1. interstitial H in amorphous In-Sn-Zn oxide (In:Sn:Zn = 4:1:1), 150-atom sample no. 1: r²SCAN + transition-state theory (remark: a learned potential made the glass; not checked against measurements) kinetic isotope effect for diffusion, DH/DD, at 100 °C 3.0, kinetic isotope effect for diffusion, DH/DD, at 200 °C 2.1, kinetic isotope effect for diffusion, DH/DD, at 300 °C 1.7, kinetic isotope effect for diffusion, DH/DD, at 400 °C 1.5
2. bare (111)-oriented platinum surface, C atom (in C12H9Co2O6; bonded to O and Co; one of 2 alike) of reacted dicobalt hexacarbonyl tert-butylacetylene (split into C12H9Co2O6 (on Pt) and H (on Pt)), coverage 0.94 per nm²: RPBE ΔSCF on r²SCAN+rVV10 geometries (remark: not checked against measurements; other products may be lower) core-level C 1s binding-energy shift (relative to C bonded to O and Co in gaseous CCTBA, a mean over 6 such atoms, after adding the adsorbate-free surface's work function) -1.55 eV
3. monoclinic ZrO2, Ag(Zr), charge 0, spin 1/2, about C1 symmetry, nucleus: Zr with 7 O at 2.06 to 2.25 Å, 4.76 Å from the atom with the most spin: HSE (remark: a lower, rearranged state exists; the isotropic part is numerically unsure by about 3 MHz; the isotropic part lacks core polarization) A(⁹¹Zr) principal value (smallest in magnitude) -2.69 MHz, intermediate-magnitude principal value of the ⁹¹Zr hyperfine tensor -2.77 MHz, A(⁹¹Zr) principal value (largest in magnitude) -4.52 MHz
4. SiO2(101) (α-cristobalite, single SiOH: 4.9 nm⁻²), O atom (in C10H10O3Sc; bonded to 2 O) of the adsorbed product of the step O-Sc(C5H5)2* + O3 → O-Sc(C5H5)(C5H5O3)* (earlier: ScCp3 binds at O-H and loses Cp as CpH), coverage 0.61 per nm²: PBEsol ΔSCF on r²SCAN+rVV10 geometries (remark: not checked against measurements; the product may have lower forms; less sure, as electrons probably drifted into a level that the hole pulls down) ΔBE(O 1s) relative to the O atom bonded to 2 O atoms in O3(g) -7.70 eV
5. reaction AlCl* → Al* + Cl* on Al/Rh-terminated RhAl(110) precovered with 5.9 Cl per nm², 1.01 nm² cell: r²SCAN+rVV10//rev-vdW-DF2 (remark: the same calculation in rev-vdW-DF2 missed its lab check on clean surfaces' barriers; only an estimate, as no saddle converged) transition-state energy relative to that on the clean surface, both referenced to the gas phase 1.29 eV
6. gallium zinc oxide (amorphous, 5 Ga per 1 Zn), O vacancy holding one H (charge 0; as H on metal; the missing O was bonded to 2 Ga and 1 Zn; nearest metals Ga at 1.8 Å, Zn at 2.0 Å, Ga at 2.2 Å, Ga at 2.6 Å and Ga at 2.8 Å): r²SCAN (remark: not checked against measurements; a learned potential made the glass; it may ionize in a larger cell; this form is never the stable one in HSE06) standard deviation of the full EPR spectrum due to In, Ga and H hyperfine splittings 73.6 mT, standard deviation σ of the entire In, Ga and H hyperfine pattern in ESR after removing the nucleus with the largest contribution 19.2 mT, PR_spin (fraction of cell, ≈170 atoms) 0.043
7. wurtzite AlN, Li(Al)–S(N) pair, charge 0, spin 1/2, about Cs symmetry, nucleus: N with 4 Al at 1.89 to 1.90 Å, 2.88 Å from the atom with the most spin: r²SCAN on HSE06 geometries (remark: in a test radical the isotropic part was over 25% off the all-electron value) isotropic ¹⁴N hfcc 3.25 MHz, axial part b of the ¹⁴N hyperfine interaction (A∥ = a_iso + 2b) 2.32 MHz
8. bare (0001)-oriented cobalt surface, surface Co atom (bonded to 9 Co, and to C of the adsorbate; 0.1 Å above the adsorbate-free surface's top heavy atom; one of 3 alike) beside the adsorbed product of the step NMe2* → NMe* + CH3* (earlier: NMe2 is adsorbed alone), coverage 1.19 per nm²: RPBE ΔSCF on r²SCAN+rVV10 geometries (remark: its lab check passed, but had no case like this; its calibration, in a metal, may not carry over; the product may have lower forms; about the mean of a spin-split line) Co 2p3/2 binding energy (referenced to the Fermi level, calibrated to one measured line) 778.16 eV
9. zinc-blende GaP in F-43m, Ti(Ga), charge 0, spin 1/2, about D2 symmetry: HSE combined contribution of all gallium atoms to the net spin magnetisation 0.06 electrons, combined contribution of all phosphorus atoms to the net spin magnetisation 0.00 electrons, combined contribution of all titanium atoms to the net spin magnetisation 0.94 electrons
10. antipolar orthorhombic (Pbca) ZrO2 with Sc on 12.5% of the cation sites and compensating vacancies on 3.12% of the O sites, clamped to the polar phase's (111) plane at -2% biaxial strain, in its own lowest orientation, one quasi-random Zr28Sc4O62 cell: r²SCAN+rVV10 unit-cell volume per cation site 32.90 Å^3, average in-plane stress (positive = tensile, negative = compressive) -7.3 GPa
11. Al(CH3)Cl2 adsorbed on Al/Cu-terminated η2-CuAl(001) (axes b < c < a): detailed balance with unit sticking on rev-vdW-DF2 (remark: this method missed its lab check on binding energies) log10 of the rate constant for desorption in s⁻¹ at 200 °C -3.8, log10 of the rate constant for desorption in s⁻¹ at 300 °C -0.2, log10 of the rate constant for desorption in s⁻¹ at 400 °C 2.3
12. vacant In site near the interface of Al2O3 with In-terminated InP(001), 6.5 Å into the InP from interface 1, the upper cation-terminated (001) face of InP against Al2O3, at a site bonded to 4 P: r²SCAN (remark: one site in one model; one charge is only metastable; the defect moves or rebonds away from this site; the same calculation in HSE06 missed its lab check) 0/-1 CTL relative to the InP VBM 1.09 eV
13. zinc-blende InP in F-43m, Cl(P), neutral, Cl relaxed off the site, like an interstitial beside a vacancy: PBEsol (partly with r²SCAN force constants) + T-matrix and Boltzmann transport (remark: the same calculation in r2SCAN missed its lab check; rough, as an atom is too loosely held to be harmonic) kL (300 K, defect conc. 1e17 cm⁻³) 50.1 W/m-K, κph (T = 300 K, n_def = 1 × 10¹⁸ cm⁻³) 44.0 W/m-K, lattice heat conductivity for 1 × 10¹⁹ defects per cubic centimeter at 300 K 27.7 W/m-K, 300 K lattice thermal conductivity at a defect density of 1E20 cm-3 11.7 W/m-K
14. fluorinated α-Al2O3 (0001) surface with an F coverage of 10.2 nm⁻², reaction AlCl* + 2 F* → Al vacancy + AlF2Cl(g) at a top Al atom (originally bonded to 3 F and 3 O), in a rebuilt form of the surface, 1.37 nm² cell: rev-vdW-DF2//r²SCAN+rVV10 (remark: not checked against measurements; the surface has many rebuilt forms, and lower ones may exist) E_des of the etch product 4.28 eV
15. rearranged form of amorphous HfO2 with F, then modified (O replaced by 2 F: 1.7 per nm²), recoil ejection of HfF from the surface, kick along the outward normal to the group HfF as a whole, which has 1 Hf-O and 6 Hf-F bonds to the surface and whose Hf lies 1.76 Å below the highest atom, 1.19 nm² cell at 0 K: r²SCAN (remark: a learned potential made the glass) average net atomic charge (Bader) per O atom bonded to it before the recoil is applied -1.31 e
16. perovskite BaTiO3 with 1 Zn substituting for Ti and 1 O vacancy per 8 formula units, lowest arrangement found, stress-free, space group Cm: DD-PBE0 on r²SCAN+rVV10 geometries (remark: not checked against measurements) calculated band-gap energy 3.5 eV
17. hexagonal La2O3 in P-3m1, F(O)–N(O) pair, charge -1, spin 1/2, on the O site with 6 La at a mean 2.73 Å and the O site with 4 La at a mean 2.39 Å, about Cs symmetry, nucleus: La with 7 O at 2.31 to 2.77 Å, 3.96 Å from the atom with the most spin: DD-PBE0 on HSE06 geometries (remark: hardly checked against measurements for such a metal; this charge is never the stable one; the defect's images may have set the spin's place; the orbital term is left out, and may be large; the isotropic part lacks core polarization) ¹³⁹La Fermi contact hyperfine coupling 16.1 MHz, anisotropic ¹³⁹La hyperfine coupling constant b (A∥ = a + 2b) 0.39 MHz
18. 2H-MoS2, Cl(S)–O(S) pair, 2H polytype, at the measured lattice, charge +1, C3v symmetry, local vibrational mode: the highest of 3: RPBE harmonic vibrational frequency 511 cm-1
19. B/P co-doped amorphous silica (3 B and 2 P per 14 Si, Si28B6P4O75 supercell), reaction Si-O + HCl → Si-Cl + H-O of one molecule with one Si-O bond, at one 1.61 Å bond picked for a low transition state, with the attacked Si bonded to 4 O, and the leaving O to 2 Si at an angle of 140° to the bond: r²SCAN+rVV10 (remark: this method missed its lab check on reaction energies; the glass is a bond-switching model; the attacked bond doesn't fully break) reaction free energy ΔG (T = 25 °C, p = 1 bar for each gas) 1.03 eV, reaction free energy ΔG (T = 400 °C, p = 1 bar for each gas) 1.63 eV, reaction free energy ΔG (T = 900 °C, p = 1 bar for each gas) 2.39 eV
20. a single Sn adatom on Ag(100): transition-state theory on PBEsol with r²SCAN+rVV10's prefactor (remark: the same calculation in r2SCAN+rVV10 missed its lab check on barriers) rate constant k_hop(25 °C) per path, easiest direction 60 s⁻¹, rate constant k_hop(100 °C) per path, easiest direction 8100 s⁻¹, rate constant k_hop(250 °C) per path, easiest direction 2.1e+06 s⁻¹, rate constant k_hop(400 °C) per path, easiest direction 4.7e+07 s⁻¹
21. cassiterite (SnO2), Pd(Sn), net spin 0 μB at charge 0 and 1 μB at charge -1: DD-r²SCAN (remark: such values missed their lab check) vertical photoionisation energy for electron release from charge state -1 1.95 eV, vertical emission energy for recombination of a valence band hole with the defect in charge state -1 2.04 eV
22. a-In–Ga–Zn–O with cation ratio In:Ga:Zn = 5:1:3, O atom (of a hydroxyl; neighbours Zn at 2.05 Å (which has 5 O), In at 2.15 Å (5 O), In at 2.21 Å (5 O); H at 0.995 Å; 0.99 Å from the defect) at interstitial H (charge -1; as a hydroxyl; nearest metals In at 2.5 Å, In at 2.5 Å, Zn at 2.5 Å, In at 2.6 Å and In at 2.7 Å): r²SCAN (remark: not checked against measurements; a learned potential made the glass; it may ionize in a larger cell; metals trap two of the electrons, and in HSE06 such forms are almost never as stable as charge +1; includes a lasting rearrangement of the glass; without the cell's charged background, about 0.2 eV higher per unit of positive charge; with the core hole its sign may differ) O 1s binding energy shift in the initial-state approximation, relative to the O mean in the pristine film 0.58 eV, initial-state ΔBE(O 1s) vs. the same atom without the defect 0.95 eV
23. amorphous phase of InGaZnO4, reaction Ga-O + NH3 → Ga-NH2 + H-O of one molecule with one Ga-O bond, at one 1.84 Å bond picked as typical, with the attacked Ga bonded to 4 O, and the leaving O to 2 Ga and 1 Zn at angles of 111° and 113° to the bond: PBE0-D3(BJ) on r²SCAN+rVV10 geometries (remark: the same calculation in r2SCAN+rVV10 missed its lab check on reaction energies; a learned potential made the glass; other bonds change too; the search is unsure in glasses with a metal; the attacked bond doesn't fully break) product-state energy with the free molecule plus empty glass as the zero of energy (negative = more stable) 1.85 eV
24. orthorhombic Ni2Si in Pnma, vacancy-mediated calcium diffusion, on Ni's site, paired with a vacancy of Ni, axes b < a < c: optB86b-vdW on r²SCAN geometries (remark: not checked against measurements) solute–vacancy binding energy (positive = attractive) 0.46 eV
25. gas-phase oxidative addition WCp2 + GeH4 → WH(GeH3)Cp2: ωB97M-V//ωB97X-D3(BJ) (remark: this method missed its lab check on transition metals' reaction enthalpies; strong spin-orbit coupling is left out) H(products) − H(reactants) at 298 K -193.1 kJ mol⁻¹, free enthalpy of reaction ΔrG at 100 °C and 1 bar -132.4 kJ mol⁻¹, free enthalpy of reaction ΔrG at 200 °C and 1 bar -116.2 kJ mol⁻¹, free enthalpy of reaction ΔrG at 300 °C and 1 bar -100.1 kJ mol⁻¹, free enthalpy of reaction ΔrG at 400 °C and 1 bar -84.3 kJ mol⁻¹
26. one Sb adatom on Cl/Si(100)-(2×1) with Cl–Si–Si–Cl dimers: transition-state theory on rev-vdW-DF2 with r²SCAN+rVV10's prefactor (remark: the same calculation in r2SCAN+rVV10 missed its lab check on barriers; the adatom is metastable, as it's lower once it enters or rearranges the surface; the prefactor is assumed, and may be tenfold off; only a scale, as the barrier is under 3 kT) rate constant k_hop(25 °C) per path, second easiest direction 9.3e+10 s⁻¹, rate constant k_hop(100 °C) per path, second easiest direction 1.3e+11 s⁻¹, rate constant k_hop(250 °C) per path, second easiest direction 2e+11 s⁻¹, rate constant k_hop(400 °C) per path, second easiest direction 2.5e+11 s⁻¹
27. Bi at the Σ13 (431)[-111] STGB in fcc Cu, one solute atom per 0.98 nm²: r²SCAN (remark: this method missed its lab check) lowest segregation energy, referenced to a substitutional site in bulk Cu (negative values favour segregation) -1.47 eV
28. organosilicate glass (SiCOH) with CH3/Si = 1/3 (Si30C10O55H30 model), reaction Si-O + CH3OH → Si-OCH3 + H-O of one molecule with one Si-O bond, at one 1.63 Å bond picked for a low transition state, with the attacked Si bonded to 4 O, and the leaving O to 2 Si at an angle of 126° to the bond: r²SCAN+rVV10 (remark: barely checked against measurements; the glass is a bond-switching model; probably about 0.2 eV too low, to judge by coupled cluster on molecules) ΔE‡ (relative to the separated gas molecule and glass) 0.25 eV, energy barrier relative to the most stable pre-reaction complex at the bond 0.85 eV
29. nitrogen substituting for oxygen near the interface of amorphous Al2O3 on amorphous InGa3Zn2O8, 5.2 Å into the amorphous Al2O3 from interface 1, at a site bonded to 4 Al, Fermi level at the VBM of amorphous InGa3Zn2O8, against N2 molecules and O2 molecules: r²SCAN (remark: one site in one model; not checked against measurements) E_f (q = 0) 5.21 eV, E_f (q = -1) 6.67 eV
30. amorphous phase of Hf2Si2O5N2, reaction Si-N + HBr → Si-Br + H-N of one molecule with one Si-N bond, at one 1.72 Å bond picked as typical, with the attacked Si bonded to 2 O and 2 N, and the leaving N to 3 Si at angles of 109° and 128° to the bond: PBE0-D3(BJ) on r²SCAN+rVV10 geometries (remark: the same calculation in r2SCAN+rVV10 missed its lab check on reaction energies; a learned potential made the glass; other bonds change too; the search is unsure in glasses with a metal; the molecule splits at another bond first; the attacked bond doesn't fully break) product-state energy with the free molecule plus empty glass as the zero of energy (negative = more stable) 0.96 eV
31. HfO2:Nd (Pca2₁, 6.25% cation-site substitution, 1.56% of O sites vacant for charge balance), (111) film at 0% biaxial strain, one quasi-random Hf30Nd2O63 cell, uniform polarization reversal through the tetragonal structure: r²SCAN+rVV10 (remark: not checked against measurements; the tetragonal structure is distorted) activation barrier for ferroelectric switching 67.8 meV per formula unit, reaction energy of polarization switching, E_final − E_initial, without dopant rearrangement 36.6 meV per formula unit, Psp (half the switching charge along c) 48.7 μC/cm2, out-of-plane component of the spontaneous polarization (Ps) 28.3 μC/cm2
32. transition state of the gas-phase protolysis YCp3 + HI → YCp2I + CpH, singlet path: ωB97X-D3(BJ) distance between the H and C atoms of the bond being made 1.68 Å, MBO(H···C) for the bond being formed 0.19